{"formula": "Cs2 Ni2 Pd1 S4", "sg": "Fmmm", "xc": "DFT-HSE06", "computed smallest valence-to-conduction band separation at the same k-point [eV]": 2.55}
{"formula": "Cl4 Np1 O1", "sg": "I4/m", "xc": "r2SCAN+rVV10", "maximum local magnetic moment [μ_B]": 1.14, "μ0M [T]": 0.00, "energy gain of the FM state over the most stable alternative spin configuration [meV per magnetic atom]": -11}
{"formula": "Co1 Ni1 Se2", "sg": "P3̄m1", "case": "spin polarization neglected", "xc": "DFT-r2SCAN", "shear modulus μ [GPa]": 36, "Young's modulus [GPa]": 100}
{"formula": "C1 Mn1 Pd1", "sg": "R3m", "xc": "DFT-r2SCAN", "magnetic moment [Bohr magnetons per atom]": 0.0}
{"formula": "Ca1 Fe3 Ge1 Mn3 P3", "sg": "P6̄m2", "xc": "DFT-PBE", "volume [Å³ per atom]": 13}
{"formula": "rhombohedral CsGeCl₃", "xc": "HSEsol", "magnetic moment [Bohr magnetons per atom]": 0.0}
{"formula": "Li2 S4 Si1 Zn1", "sg": "Pmn2₁", "xc": "r2SCAN+rVV10", "volume [Å³ per atom]": 19}
{"formula": "Co1 O6 Sb1 Sr2", "sg": "P2₁/c", "xc": "DFT-r2SCAN", "magnetic moment [Bohr magnetons per atom]": 0.0}